Calculated properties

Ni₃PdN (space group C2/m), neutral missing Ni atom (site 1 of 3), supercell of 30 atoms; HSE06; density of states within about 0.4 eV of the Fermi energy: 0.544 states/eV per atom
Ti₆C₂N (space group P4₂/mnm); HISS; density of states within about 0.4 eV of the Fermi energy: 0.395 states/eV per atom